First-principles data

We ran HSE06 on orthorhombic MgZr3N in Pmmm ((100) in-plane biaxial strain of -3.6%) and found that its density of states within about 0.2 eV of the Fermi level is 0.353 states/eV per atom, its energy relative to the unstrained cell is 42.05 meV/atom and its mean in-plane stress, positive in tension is -10.56 GPa.

When Zr2CrMn2Fe in C2/m is calculated with r2SCAN (remark: doubtful), the lowest optical phonon at the zone centre (negative if imaginary) is 148.4 cm⁻¹.

When rhombohedral SrMg2Cu in R3m is calculated with SevenNet-l3i5 (machine-learned potential), the elastic constant C44 is 13.24 GPa, the Poisson's ratio (Hill average) is 0.318, the longitudinal speed of sound in a polycrystal is 3.848 km/s, the transverse speed of sound in a polycrystal is 1.988 km/s and the elastic Debye temperature is 220.2 K.

We ran LDA on tetragonal Rb2CdF4 in I4/mmm ((001) in-plane biaxial strain of +1.6%) and found that its energy relative to the unstrained cell is 2.840 meV/atom and its mean in-plane stress, positive in tension is 1.577 GPa.

When tetragonal Hf4Cr in I4/m is calculated with PET-OMat-S (machine-learned potential), the volume is 20.2 Å³ per atom.

When tetragonal Ge4SeTe3 in P4/mmm is calculated with PBEsol, the lowest optical phonon at the zone centre (negative if imaginary) is -99.97 cm⁻¹.

We ran PBEsol on tetragonal Sr3CaBr8 in I4/mmm (remark: without LO-TO splitting) and found that its highest zone-center phonon is 155 cm⁻¹.

When orthorhombic InGa6As5Sb2 in Imm2 is calculated with HSEsol, the calculated band gap is 0.43 eV.